DFT (PBEsol) run on SnGe3Si2N8 (Pm), neutral Sn-on-Ge antisite (site 1 of 3), 28-atom cell finished: mean outward relaxation of the nearest neighbours around the defect = 0.132 angstrom, displacement d_max of the most displaced host atom = 0.185 angstrom